DFT results

Pr12Ni6Ge (Im-3, no. 204)
functional: r²SCAN
superconducting gap variation across the Fermi surface (r2SCAN, SOC-corrected where applicable): 18 %
intrinsic London penetration depth from r²SCAN, with any correction for spin-orbit coupling: 134 nm
ξ_0 (clean limit, r2SCAN + any SOC correction): 18 nm
λ⟨ω²⟩ (r2SCAN, with any SOC correction): 97 meV²
Allen–Dynes logarithmic average frequency: 7.3 meV

Sc4Ga2O (I4/mmm), temperature: 300, grain: 20
functional: PBEsol
remark: without scattering by electrons; metallic, and in good metals electrons carry most of the heat; the lattice part leaves out scattering by electrons, so may be too high
lattice thermal conductivity along the most conductive direction at 300 K from the Boltzmann transport equation with PBEsol: 8.88 W/mK
orientation-averaged κ_ph at 300 K with all elements monoisotopic, from PBEsol Boltzmann transport: 6.91 W/mK
κ_L along a at 300 K (PBEsol, phonon BTE): 8.88 W/mK
b-axis lattice thermal conductivity κ_lat at 300 K (PBEsol, phonon BTE): 8.88 W/mK
κ_L along the c axis at 300 K from the phonon BTE with PBEsol: 2.79 W/mK

MnCu4In (P6_3mc, no. 186), (10-11) surface plane
functional: r²SCAN
surface energy: 1.5 J/m²

BaPdIn3 (I4mm, no. 107)
functional: r2SCAN+rVV10
atomic volume: 27 Å^3/atom

ScPtGe (Pnma, no. 62), (210) surface plane
functional: r2SCAN+rVV10
surface energy: 1.7 J/m²

BT4 (Pmmn, no. 59)
functional: r²SCAN
shear modulus: 60 GPa
elastic modulus: 159 GPa

Ge3TeSe2 (P3m1, no. 156)
functional: an independent-particle absorption spectrum (r2SCAN, shifted to HSE06's gap)
calculated energy of the absorption threshold above the fundamental gap: 0.15 eV
589 nm birefringence: 0.208
optical constant n at 589 nm: 5.91

BaRh2B2 (I4/mmm)
functional: r²SCAN
shear modulus: 55 GPa
elastic modulus: 139 GPa

Sn3Te2Se (Pnma, no. 62)
functional: r2SCAN+rVV10
mass per unit volume: 6.24 g cm⁻³
formation energy ΔE_cp relative to the most competing phases: 17 meV/atom
crystal binding energy relative to isolated atoms: 3.35 eV/atom

SmCu2In (Fm-3m)
functional: r²SCAN
mass per unit volume: 8.78 g cm⁻³
formation energy ΔE_cp relative to the most competing phases: 24 meV/atom
density of states at the Fermi level: 0.32 per eV per atom

Th4ZnGa3 (Imm2, no. 44)
functional: Meep, on r2SCAN
image contrast of the mask's dense lines: 94.2 %
two-pitch best-focus delta of the mask: 7.5 nm

Fe3C (P6322), (0001) surface
functional: r²SCAN
surface energy: 2.5 J/m²